DFT results

formula & symmetry & system & functional & remark & valence band maximum below the vacuum level [eV] & lab value \\
\hline
A-lanthanum sesquioxide(001) surface & - & 12.1 Å thick layer & hybrid DFT (HSE06) & - & 6.43 & - \\
GST-124 & R3m, No. 160 & two-dimensional (2D) nanosheet, 1-layer slab & r2SCAN+rVV10 & doubtful & 5.22 & - \\
4H-zinc monosulfide(11-20) surface & - & 5.7 Å thick layer & DFT (LDA) & - & 6.22 & ZnS (phase not stated): ionisation energy 7.5 eV \\
silicon(IV) oxide(010) surface & Cc, No. 9 & 4.4 Å thick layer & BLYP+D3(BJ) & - & 8.07 & SiO2 (amorphous): ionisation energy 9.4 eV \\